crystal; space group; theory; result
CsRbV2Cl8; No. 148; HSE06 hybrid DFT; calculated direct band gap 3.61 eV
C18H33N3O5; P1; r2SCAN+rVV10; "ΔE_hull 161 meV per atom; atomisation energy per atom 4.41 eV per atom; density 1.25 g cm⁻³"